DFT results

Calculations on Y2Pd3Ge5 (space group Ibam, no. 72) with r²SCAN yield an absorption cross section per unit volume of a small sphere in water from 400 to 700 nm of 16 μm²/μm³ and an absorption cross section per unit volume of a small sphere in water from 700 to 1350 nm of 5.3 μm²/μm³.
Calculations on ScAl2Ge2 (space group P-3m1, no. 164) with r²SCAN yield an absorption cross section per unit volume of a small sphere in water from 400 to 700 nm of 12 μm²/μm³ and an absorption cross section per unit volume of a small sphere in water from 700 to 1350 nm of 5.9 μm²/μm³.